crystal & system & method & remark & IR intensity gained per cell (single-line equivalent at equal height) [km/mol] \\
\hline
clean (0001) surface of ruthenium & gain peak (mostly the C-O stretch of CO bonded to Ru) in the infrared difference spectrum (after less before, reacting groups only, field normal to the surface, 20 cm-1 line width) of the step W(CO)5* → W(CO)4* + CO* (earlier: W(CO)6 dissociates at its bond to CO), 1.0 nm² cell & r2SCAN+rVV10 & not checked against measurements; the product may have lower forms & 1.1 \\
bare Si(100), with buckled dimers (p(2×2)) & gain peak (mostly the N-C stretch of CH3 bonded to N; the lower in wavenumber of 2 such) in the infrared difference spectrum (after less before, reacting groups only, field normal to the surface, 20 cm-1 line width) of the step Hf(NEtMe)4 → Hf(NEtMe)3* + NEtMe*, 1.2 nm² cell & r2SCAN+rVV10 & not checked against measurements; the product may have lower forms & 9.7 \\
β-Si3N4(10-10) surface terminated with 4.5 NH2 and 4.5 NH per nm² & gain peak (mostly the antisymmetric C-H stretch of CH3 bonded to N; the higher in wavenumber of 2 such) in the infrared difference spectrum (after less before, reacting groups only, field normal to the surface, 20 cm-1 line width) of the step N-H* + Hf(NMe2)4 → N-Hf(NMe2)3* + HNMe2, 1.3 nm² cell & r2SCAN+rVV10 & not checked against measurements; the product may have lower forms & 19 \\
α-cristobalite SiO2(101) with 4.9 single silanols per nm² & gain peak (mostly the O-H stretch of OH bonded to Hf and Si) in the infrared difference spectrum (after less before, reacting groups only, field normal to the surface, 20 cm-1 line width) of the step Hf-O-H* + ZnEt2 → Hf-O-ZnEt* + C2H6 (earlier: HfCl4 binds at O-H and loses Cl as HCl, then H2O replaces the grafted group's Cl with OH, releasing HCl (three times)), 1.6 nm² cell & r2SCAN+rVV10 & not checked against measurements; the product may have lower forms & 12 \\
aminated monoclinic HfO2(001), with 3.8 bridging NH2 and 3.8 bridging OH per nm² & gain peak (mostly the scissor of NH2 bonded to two Hf) in the infrared difference spectrum (after less before, reacting groups only, field normal to the surface, 20 cm-1 line width) of the step N-H* + HfCl4 → N-HfCl3* + HCl, 1.1 nm² cell & r2SCAN+rVV10 & not checked against measurements; the product may have lower forms & 5.4 \\